First-principles data

With Meep, on r²SCAN+rVV10, we obtain for TlLa4Te3 in Pm-3m an extinction ratio of the wire-grid polariser at a wavelength of 365 nm of 13.0 dB and an optical transmission through the wire-grid polarizer (WGP) at 365 nm of 73 %.

With Eliashberg theory (on r²SCAN's linear response, with PBEsol's spin-orbit correction), we obtain for Sc3SiTe2 in C2/m an electronic heat capacity coefficient calculated with r2SCAN, after any correction for spin-orbit interaction of 7.46 mJ/(mol K²), a r2SCAN superconducting critical temperature from the anisotropic Eliashberg equations with any spin–orbit coupling (SOC) correction applied of 0.0 K, a r2SCAN electron-phonon coupling constant λ including any spin-orbit correction of 0.20, an isotropic Eliashberg T$_{c}$ (r2SCAN, SOC-corrected where applicable) of 0.0 K, a λ$_{ep}$⟨(ħω)²⟩ of 109 meV² and an α²F-weighted log-average phonon energy from r2SCAN, including any correction for SOC of 19.0 meV.